[r2SCAN+D3(BJ)] At2Zn (space group C2/c): highest zone-center phonon frequency of the computed cell = 185.8 cm^-1
[r2SCAN] Mg2Cd3O5 (space group Imm2): highest zone-center phonon frequency of the computed cell = 575.9 cm^-1